DFT results

RbAcSe2 in P6_3/mmc, in the RbAcTe2 lattice
functional: DFT-HSE06
remark: without LO-TO splitting
highest optical phonon frequency at Γ: 146 1/cm